ordered In₀.₇₅Ga₀.₂₅P (P-43m) by GGA-PBEsol → volume 24 Å³/atom
In₄Te₂SeS (Pm) by LDA → volume 31 Å³/atom
ordered Hf₀.₅Zr₀.₅O₂ (Pc) by GGA-PBEsol → volume 11 Å³/atom
ZnCdIn₄O₈ (F-43m) by LDA → volume 13 Å³/atom
TaMo₃N₄ (C2/m) by PET-OMat-S (machine-learned potential) → volume 10 Å³/atom
ordered Al₀.₅Ga₀.₅P (Cm) by GGA-PBEsol → volume 21 Å³/atom
ordered ZnSe₀.₇₅S₀.₂₅ (Pm-3m) by GGA-PBEsol → volume 18 Å³/atom
ordered Al₀.₇₅Ga₀.₂₅As (P-43m) by LDA → volume 22 Å³/atom